Bi₂Sb₂S₃ (space group R3̄m, no. 166) by r2SCAN+D4 => G 19 GPa, modulus of elasticity 48 GPa
Pd₈As (space group Cmmm, no. 65) by r2SCAN => calculated VBM–CBM gap 0.0 eV
PtSiSb2 (space group P31) by r2SCAN+rVV10 => atomic volume 23 A^3/atom
Ga₇C (space group P6₃/mmc, no. 194) by r2SCAN => net magnetic moment μ 0.0 μB/atom
CuAuGe (space group Pnma, no. 62) by r2SCAN => enthalpy of formation 0.0 eV per atom
YZr₂Te₃ (space group Amm2, no. 38) by r2SCAN+rVV10 => enthalpy of formation -1.2 eV per atom
Ta₂MnNi₆Ga₃ (space group I4/mmm, no. 139) by r2SCAN (remark: the magnetic order is undecided) => net magnetic moment μ 0.4 μB/atom
MgSn₃Te₄ (space group Pm3̄m, no. 221) by r2SCAN+rVV10 => ρ 6.09 g/cc, formation energy ΔE_cp relative to the most competing phases 35 meV atom⁻¹, cohesive energy 3.21 eV per atom, DOS at the Fermi level 0.01 per eV per atom
Fe₂O₃·5H₂O (space group C2, no. 5) by r2SCAN+U+rVV10 => maximum magnetic moment on an individual atom 3.67 μ_B, μ_0M 0.00 T, energetic preference for ferromagnetism over the lowest-lying alternative ordering -300 meV per magnetic atom
NaCu₂F₆ (space group C2/m, no. 12) by r2SCAN => volume change upon sodium uptake relative to the sodium-free structure 11.0 %, average voltage for complete sodium deintercalation 5.65 V, mean binding energy of sodium in the compound 5.65 eV per atom, E_hull of the fully Na-depleted phase (that phase excluded from the hull) 45 meV atom⁻¹, energy above hull (E_hull) of the Na-free host framework 45 meV atom⁻¹
B2CO (space group Amm2) by r2SCAN => atomic volume 7 A^3/atom
Sr₅As₂S₂ (space group P2₁/c, no. 14) by r2SCAN => ρ 4.06 g/cc, formation energy ΔE_cp relative to the most competing phases 19 meV atom⁻¹, cohesive energy 4.12 eV per atom